Task: estimate the B2GP-PLYP-D3(BJ)//ωB97X-D3(BJ) result for dissociative electron attachment to gas-phase ZrI yielding I⁻ and Zr (remark: not checked against measurements; a ground state's spin is unsure; an atom's spin-orbit lowering may be too small).
Answer: E$_{th}$ (thermochemical, 0 K) 0.41 eV

Task: estimate the r²SCAN+rVV10 result for a C atom (in C5H7O; bonded to 3 H and C; one of 2 alike) of reacted acetylacetone (enol) (split into C5H7O (on Si) and OH (on Si)) on bare Si(100), with buckled dimers (p(2×2)) (coverage 0.85 per nm²) (remark: other products may be lower).
Answer: shortest C–H bond length 1.09 Å, longest C–H bond length 1.10 Å, C-C bond distance 1.50 Å and height relative to the topmost heavy atom of the surface before adsorption 2.2 Å